Simulation summary

We ran r²SCAN on Be replacing Ga next to Mn replacing Ga (Be_{Ga}–Mn_{Ga}) in gallium mononitride (charge +1, Cs symmetry, local vibrational mode: the 3rd highest of 3 found about its light atoms, in a phonon gap) and found that its fraction of the mode's kinetic energy on a nearby N atom is 0.42, its mode kinetic energy fraction on the defect Be is 0.31, its fraction of the mode's kinetic energy on an N atom 1.74 Å from the defect's Be (larger fraction of 2 such atoms) is 0.04, its KE(N)/KE(mode) for N at 1.74 Å from defect Be (lower ratio of 2 such atoms) is 0.03, its fraction of the mode's kinetic energy on one N atom 1.75 Å from the defect Be atom is 0.02 and its angle between the c axis and the displacement of the defect Be atom is 4 degrees.

We ran r²SCAN on O replacing As next to an interstitial H atom (O_{As}–H_{i}) in gallium monoarsenide (charge 0, C3v symmetry, local vibrational mode: the 3rd highest of 4, shared by the defect's O and H, 2-fold degenerate) (remark: the cell may be too small) and found that its mode kinetic energy fraction on the defect O is 0.70, its mode kinetic energy fraction on the defect H is 0.20, its kinetic energy fraction of the mode localised on the largest contributor of the 3 Ga neighbours at 2.00 Å from the defect O is 0.02, its fraction of the mode's kinetic energy on a Ga atom 2.00 Å from the defect's O atom (2nd largest fraction among 3 such atoms) is 0.02 and its fraction of the mode's kinetic energy on a Ga atom 2.00 Å from the defect's O atom (3rd largest fraction among 3 such atoms) is 0.02.